Simulation summary

* Ba₂FeO₃ (Immm): PBEsol+SOC net spin moment 0.53 μB per atom